First-principles data

With transition-state theory on rev-vdW-DF2//r2SCAN+rVV10, we obtain for the reaction EtOH → OEt* + H* (by O-H scission, opening one of the surface's Si-O bonds; EtOH = ethanol) on a-SiO2 (4.1 OH/nm²) (A = 1.45 nm², P = 10 Pa) (remark: this method missed its lab check on sticking probabilities; a lower path may exist; one patch of a glass that a learned potential made; the product can fall back, so it assumes a further step that takes 1 s; the slab has a lower form; with estimated vibrations) a common logarithm of the net per-site reaction rate in s⁻¹ at 150 °C, competition from other reactions ignored of -4.8, a common logarithm of the net per-site reaction rate in s⁻¹ at 250 °C, competition from other reactions ignored of -6.2, a common logarithm of the net per-site reaction rate in s⁻¹ at 350 °C, competition from other reactions ignored of -7.3 and a common logarithm of the net per-site reaction rate in s⁻¹ at 450 °C, competition from other reactions ignored of -8.0. With transition-state theory on r2SCAN+rVV10, we obtain for the reaction Ru(tmm)(CO)3 → Ru(tmm)(CO)2* + CO (Ru(tmm)(CO)3 = tricarbonyl(trimethylenemethane)ruthenium) at a full inhibitor layer of trichloro(propyl)silane (bound by Si(nPr)Cl3 + H* → SiC3H7Cl2* + HCl; 2.6 per nm²), less one molecule per cell, on amorphous Si3N4 with 4.3 NH2 and 4.3 NH per 100 Å² of surface (A = 1.16 nm², P = 10 Pa) (remark: not checked against measurements; an unconfirmed saddle; its edge-sharing tetrahedra may be unusually reactive; one patch of a glass that a learned potential made; the slab has a lower form; with estimated vibrations) a common logarithm of the net per-site reaction rate in s⁻¹ at 150 °C, competition from other reactions ignored of -19.5, a common logarithm of the net per-site reaction rate in s⁻¹ at 250 °C, competition from other reactions ignored of -15.8 and a common logarithm of the net per-site reaction rate in s⁻¹ at 350 °C, competition from other reactions ignored of -13.3. With transition-state theory on optB88-vdW//r2SCAN+rVV10, we obtain for the reaction MoO2Cl2 → MoOCl2* + O* at a full inhibitor layer of acetic acid (bound by AcOH → C2H3O2* + ½ H2; 7.6 per nm²) on clean Ru(0001) (A = 1.57 nm², P = 10 Pa) (remark: not checked against measurements; the adsorbed precursor is ionized, so this holds only at about one per cell; the inhibitors move aside, over an unknown barrier; the product can fall back, so it assumes a further step that takes 1 s; with estimated vibrations) a common logarithm of the net per-site reaction rate in s⁻¹ at 250 °C, competition from other reactions ignored of -27.1, a common logarithm of the net per-site reaction rate in s⁻¹ at 400 °C, competition from other reactions ignored of -24.1 and a common logarithm of the net per-site reaction rate in s⁻¹ at 550 °C, competition from other reactions ignored of -22.1.